* am-HfO₂ with a surface OH concentration of 6.7 per nm², surface Hf atom (bonded to 6 O, and to N of the adsorbate; 3.8 Å below the adsorbate-free surface's top heavy atom) beside intact adsorbed benzotriazole, at a coverage of 0.84/nm²: PBEsol ΔSCF on r²SCAN+rVV10 geometries (remark: its lab check passed, but had no case like this; one small patch, and a learned potential made the glass; less sure for a transition metal in a compound) core-level Hf 4f7/2 binding-energy shift (relative to the substrate's own line) -0.25 eV
* dehydrated amorphous SiO₂ with strained, exposed Si sites and 1.4 free OH/nm², Hf atom (in Br3Hf; bonded to 3 Br, and to 2 O of the surface) of reacted HfBr4 (split into Br3Hf (on O and Si) and Br (on Si)), at a coverage of 0.69/nm²: PBEsol ΔSCF on r²SCAN+rVV10 geometries (remark: not checked against measurements; one small patch, and a learned potential made the glass; the surface is metastable, as it has a lower form; other products may be lower; less sure for a transition metal in a compound) core-level Hf 4f7/2 binding-energy shift (relative to Hf bonded to 4 Br in gaseous HfBr4) -1.11 eV